Computed values

Q: What does r2SCAN give for Mn3Ta2O8 (I41/a)?
A: The magnetization M is 0.00 μ_B/atom.